DFT results

## slab of Ge(110) whose top-layer atoms are each capped with one H, etch step (*Ge)(*GeH)2GeH + H2O(g) + H2O(g) → (*Ge)(*GeH)GeH(OH) + *GeH2 + H2O(g) (H2O breaking the Ge-Ge chain bond, with a second H2O as the proton's relay), 1.36 nm² cell
transition-state theory on rev-vdW-DF2//r2SCAN+rVV10 results
remark: r2SCAN+rVV10 missed its lab check on barriers
log10 of the rate constant in s⁻¹ for passage from the adsorbed state through the TS at 25 °C: -21.1
log10 of the rate constant in s⁻¹ for passage from the adsorbed state through the TS at 250 °C: -8.5
log10 of the rate constant in s⁻¹ for passage from the adsorbed state through the TS at 600 °C: -1.9

## otherwise H-terminated Si(001)-(2×1), reaction Ge2H6(g) → GeH3* + GeH3* (dissociative adsorption; GeH3 goes to the Ga atom and GeH3 to the Si atom) at the two atoms of one dimer (bare Si and bare Ga), 2.36 nm² cell
transition-state theory on HSE06-D3(BJ)//r2SCAN+rVV10 results
remark: r2SCAN+rVV10 missed its lab check on barriers
decadic logarithm of the rate per available site in 1/s, from the gas phase over the barrier, at 1 Torr and 400 °C: 1.9
decadic logarithm of the rate per available site in 1/s, from the gas phase over the barrier, at 1 Torr and 600 °C: 2.0
decadic logarithm of the rate per available site in 1/s, from the gas phase over the barrier, at 1 Torr and 800 °C: 2.1
decadic logarithm of the rate per available site in 1/s, from the gas phase over the barrier, at 1 Torr and 1000 °C: 2.2
common logarithm of the rate constant in s⁻¹ for the adsorbed reactant to cross the barrier at 400 °C: 7.8
common logarithm of the rate constant in s⁻¹ for the adsorbed reactant to cross the barrier at 600 °C: 9.0

## interstitial metal atom, Na, in organosilicate low-k dielectric (SiCOH) with [CH3]/[Si] = 2/3, charge 0, mean over cells' lowest sites
r2SCAN results
remark: this method missed its lab check; the glass is a bond-switching model; charge or spin leaves the guest in some cells
minimum interatomic distance to Na: 2.48 angstrom

## gaseous ZrOBr, name: bromooxozirconium
r2SCAN-D4//ωB97X-D3(BJ) results
remark: not checked against measurements
IE_v: 7.22 eV
first adiabatic ionization energy: 7.16 eV
vertical EA: 1.41 eV
adiabatic electron affinity EA_ad: 1.50 eV
negative-ion vertical detachment energy: 1.53 eV

## Mn + Xe system (two neutral atoms in free space), lowest electronic state found, positive if the Xe end is positive
scalar-relativistic r2SCAN results
net electric dipole at a pair distance of 0.3 Å: 0.62 D
net electric dipole at a pair distance of 0.35 Å: 0.51 D
net electric dipole at a pair distance of 0.4 Å: 1.15 D
net electric dipole at a pair distance of 0.45 Å: -2.15 D
net electric dipole at a pair distance of 0.5 Å: -2.35 D
net electric dipole at a pair distance of 0.6 Å: -3.07 D

## the reaction MoH2Cp2(g) + 2 SiH3N(CH3)2(g) → MoSi2(s) + 2 CH3NCH2(g) + 5 C2H2(g) + 5 H2(g)
RPBE//rev-vdW-DF2 results
remark: this method missed its lab check, putting depositions too far uphill
reaction energy (electronic): 10.54 eV
Δ_rG at 200 °C, p_i = 1 bar for every gas: 3.41 eV
Δ_rG at 300 °C, p_i = 1 bar for every gas: 2.13 eV
Δ_rG at 400 °C, p_i = 1 bar for every gas: 0.82 eV

## hydroxylated α-Al2O3(1-102), with 4.1 terminal OH and 4.1 bridging OH per nm², band of the bend of OH bonded to Al (5 modes per cell), 1.2 nm² cell
PBEsol results
remark: such values missed their lab check in r2SCAN+rVV10
intensity-weighted harmonic frequency ΣI_iω_i/ΣI_i: 747 cm-1

## amorphous InGaZnO₄ with a low mass density of 5.24 g cm⁻³, O atom (neighbours Ga at 1.83 Å (which has 4 O), Ga at 1.89 Å (5 O), Ga at 1.95 Å (5 O)), defect-free, quenched sample 1
r2SCAN results
remark: not checked against measurements; a learned potential made the glass
O 1s binding energy shift in the initial-state approximation, relative to the O mean in the pristine film: -0.06 eV

## SiHF₂(ads) on the mixed Si–Ti termination of C54-TiSi₂(131) (unit cell edges a < b < c)
RPBE//rev-vdW-DF2 results
remark: the same calculation in rev-vdW-DF2 missed its lab check
energy of formation from HF(g), SiH₄(g) and H₂(g): -3.12 eV

## gas-phase oxidative-addition pathway from Ni(PF₃)₃ + NH₃ to NiH(NH₂)(PF₃)₃
ωB97M-V//ωB97X-D3(BJ) results
remark: this method missed its lab check on activation energies
enthalpy of activation at 298 K (triplet pathway, from separated reactants): 268.9 kJ/mol

## organosilicate glass (SiCOH) with CH3/Si = 1 (Si₂₂C₂₂O₃₃H₆₆ model), reaction Si-O + HF → Si-F + H-O of one molecule with one Si-O bond, at one 1.64 Å bond picked for a low transition state, with the attacked Si bonded to 2 O and 2 C, and the leaving O to 2 Si at an angle of 137° to the bond, before the molecule comes
r2SCAN+rVV10 results
remark: the glass is a bond-switching model
partial charge of the attacked silicon from Bader analysis: 3.04 e
net Bader charge on the departing O: -1.64 e

## Lu-doped wurtzite AlN with Lu on 33.3% of cation sites, (0001) film at -3% biaxial strain, one quasi-random Al32Lu16N48 cell, uniform polarization reversal through the layered hexagonal structure
r2SCAN results
remark: not checked against measurements
energy barrier to polarisation reversal, ΔE_b: 526.3 meV per formula unit
reaction energy of polarization switching, E_final − E_initial, without dopant rearrangement: 3.6 meV per formula unit
½ΔP on switching, c-axis component: 125.9 μC/cm²

## dangling bond on a Si atom bound to one O and two other Si atoms in the vicinity of the interface of HfO₂-capped nitrided SiO₂ on Si(001), 0.4 Å into the Si from interface 4, the lower (001) face of Si against SiO2, total charge 0, reaction: Si• + H2 → Si-H + H
r2SCAN results
remark: one path at one site in one model; the released atom ends up bonded, not free; the same calculation in HSE06 missed its lab check
E_IS − E(DB⁰) − E(H₂, gas): -0.03 eV
E(separated products) − E(separated reactants): 1.01 eV

## PdBaAs₂ [Cmcm], r2SCAN structure, axes c < a < b
r2SCAN + spin-orbit coupling results
a-axis ρ₀λ figure of merit in the constant-mean-free-path approximation: 21.0 ×10⁻¹⁶ Ω m²
ρλ along the b axis at constant λ: 70.1 ×10⁻¹⁶ Ω m²
product of bulk resistivity and electron mean free path for current along c, with constant mean free path: 16.1 ×10⁻¹⁶ Ω m²
ρλ product (constant mean free path, from the direction-averaged conductivity): 24.2 ×10⁻¹⁶ Ω m²

## zinc blende Al0.75Sc0.25N with Ti on 18.8% of the cation sites and compensating vacancies on 6.25% of the cation sites, stress-free, one quasi-random Al24Sc12Ti9N48 cell
PBEsol results
remark: the same calculation in HSE06 missed its lab check
calculated energy gap (counting any defect levels): 1.47 eV

## hydroxylated (0001) surface of wurtzite ZnO with 5.6 bridging OH groups per nm², band of the rock of CH3 bonded to Si (mixed with the antisymmetric Si-C stretch of CH3 bonded to Si; the 2nd highest in wavenumber of 3 such; 2 modes per cell) at the reacting site after the step O-H* + SiMe3(NMe2) → O-SiMe3* + HNMe2, 1.1 nm² cell
r2SCAN+rVV10 results
remark: not checked against measurements; the slab has an unscreened polarization field; the product may have lower forms
I_IR per cell (E ⊥ surface): 2.8 km/mol

## N2O adsorbed on Ru(0001) precovered with 1.3 dmpd per nm², 1.59 nm² cell, dmpd: 2,4-dimethylpentadienyl
r2SCAN+rVV10//rev-vdW-DF2 results
remark: the same calculation in rev-vdW-DF2 missed its lab check on clean surfaces
adsorption energy E_ads (negative = bound): -1.66 eV

## Al₇GaN₈ [Cm], As dopant on a N site (As_N), an ordered alloy, on the 2a site with 3 Al + 1 Ga neighbours at a mean 1.91 Å
HSE06 results
300 K emission peak width (FWHM) for capture of a CBM electron by the +1 charge state: 0.53 eV

## otherwise clean InP(001)-2×4 with mixed dimers, reaction H* → H(g) (desorption of a radical) at a surface In atom, a neighbouring P bears nothing, 2.77 nm² cell
RPBE//r2SCAN+rVV10 results
remark: not checked against measurements; its electronic state is in doubt
calculated desorption energy: 1.55 eV

## ruthenium adatom on hafnium (0001)
r2SCAN+rVV10 results
remark: this method missed its lab check on barriers; the program warned about an electronic state; the slab's magnetism may be an artefact
surface migration energy by the hopping mechanism, easiest direction: 0.244 eV

## diamond cubic Si [Fd-3m], interstitial Mo, neutral
HSE06 (partly with r2SCAN force constants) + T-matrix and Boltzmann transport results
remark: the same calculation in r2SCAN missed its lab check; rough, as it's largely extrapolated to long waves; from a small supercell, whose images affect the defect strongly
phonon heat conductivity for 1 × 10²¹ defects per cubic centimeter at 300 K: 24.5 W/m·K

## ScF₃ bulk phase [Pm-3m], etch reaction ScF3(s) + CO(g) → ScF3(CO)(g)
HSE06-D3(BJ)//r2SCAN+rVV10 results
remark: only r2SCAN+rVV10 has a lab check's verdict
energy change of the overall reaction per etched atom: 3.11 eV

## NH₂/NH-terminated amorphous Si₃N₄ (4.3 NH₂/nm², 4.3 NH/nm²), reaction N-H* + Hf(MeCp)2Me(OMe) → N-Hf(MeCp)2(OMe)* + CH4 (Hf(MeCp)2Me(OMe) = methoxo(methyl)bis(methylcyclopentadienyl)hafnium) at a full inhibitor layer of acetylacetone (enol) (bound by Hacac + NH2* → C5H7O2* + NH3; 3.4 per nm²), 1.16 nm² cell, gas at 10 Pa
transition-state theory on r2SCAN+rVV10 results
remark: not checked against measurements; from a constrained structure, not a true saddle; its edge-sharing tetrahedra may be unusually reactive; one patch of a glass that a learned potential made; the slab has a lower form; with estimated vibrations
log10 of the prefactor of the reaction from the adsorbed state in s⁻¹ at 250 °C: 10.2
log10 of the first-order rate constant for reaction of the adsorbed species, in s⁻¹, at 250 °C: -64.2

## a-Ga-Zn-O (cation ratio Ga:Zn = 1:1), Zn atom (bonded to 4 O; 3.77 Å from the defect) at an O vacancy (charge +2; the missing O was bonded to 1 Ga and 3 Zn; nearest metals Ga at 2.5 Å, Zn at 2.6 Å, Zn at 2.7 Å, Zn at 2.8 Å and Ga at 3.6 Å)
HSE06 on r2SCAN geometries results
remark: such values missed their lab check; a learned potential made the glass; includes a lasting rearrangement of the glass
QCC C_Q for Zn-67: -33.3 MHz

## HCOO-covered W(110), 1.14 nm² cell
rev-vdW-DF2 results
electron work function at a surface coverage of 0.9 nm⁻²: 4.92 eV
Bader net charge per adsorbed species (mean) at 0.9/nm²: -1.55 e
electron work function at a surface coverage of 7.0 nm⁻²: 3.16 eV
Bader net charge per adsorbed species (mean) at 7.0/nm²: -0.69 e
electron work function at a surface coverage of 7.9 nm⁻²: 4.49 eV
Bader net charge per adsorbed species (mean) at 7.9/nm²: -0.65 e

## adlayer of NH on the Si-terminated (111) surface of NiSi₂, 1.15 nm² cell
rev-vdW-DF2 results
remark: not checked against measurements; lies above a mixture of thinner and denser layers in rev-vdW-DF2
mean reaction energy per adsorbate for forming the adlayer from NH₃(g) and H₂(g), at 3.5 nm⁻²: 0.27 eV

## aqueous equilibrium [SnCl3]⁻ + Cl⁻ ⇌ [SnCl4]²⁻
PBE0-D3(BJ)/SMD//B3LYP-D4 with no outer waters results
remark: the same calculation in ωB97M-V/SMD missed its lab check; the method's mean absolute error on like measurements is 8.8 log units
log₁₀ K_bind (25 °C): -1.9

## an isolated pair of neutral Si and Bi atoms, lowest electronic state found, the interaction energy over the bare nuclei's repulsion
scalar-relativistic r2SCAN results
remark: not checked against measurements
screening function at an interatomic distance of 0.6 Å: 0.0352
screening function at an interatomic distance of 0.7 Å: 0.0249
screening function at an interatomic distance of 0.8 Å: 0.0175
screening function at an interatomic distance of 0.9 Å: 0.0122

## Al(CH₃)₃ on the Al/Sc-terminated Al₃Sc(111) surface at an initial Sc adatom coverage of 10.3 nm⁻², 1.16 nm² cell
RPBE//rev-vdW-DF2 results
remark: the same calculation in rev-vdW-DF2 missed its lab check on clean surfaces; the surface itself rearranges; the program warned about an electronic state
adsorption energy E_ads (negative = bound): -1.83 eV
shift in adsorption energy vs. the clean surface (positive if weaker): -1.63 eV

## Ga(CH3)3/GaAs(110) (clean surface), coverage 0.74 per nm², intact
ωB97M-V//r2SCAN+rVV10 results
remark: the same calculation in r2SCAN+rVV10 missed its lab check; at best metastable, as a reacted form is lower in r2SCAN+rVV10
adsorption energy (negative if bound): -0.96 eV

## the gas-phase dissociative electron attachment e⁻ + SnHEt → SnH + C2H5⁻
CCSD(T)//ωB97X-D3(BJ) results
remark: not checked against measurements
reaction threshold energy from thermochemistry at 0 K: 2.36 eV

## P6₃mc phase of GaN with 1.39% of its gallium atoms replaced by zinc (6.1×10²⁰ cm⁻³), periodic array of neutral dopants, at the undoped r2SCAN lattice, no spin-orbit coupling
LAK on r2SCAN geometries results
remark: not checked against measurements
doping-induced valence band edge shift (aligned at the host cores): 0.101 eV
spectral weight retained by the valence band edge: 78 %
projection of the VBM state onto Zn: 4.7 %
doping-induced conduction band edge shift (aligned at the host cores): 0.035 eV
CBM spectral weight: 100 %
projection of the CBM state onto Zn: 0.4 %